Pd4Cu3In2 (C2/m); HSEsol; calculated band gap E$_g$ 0.00 eV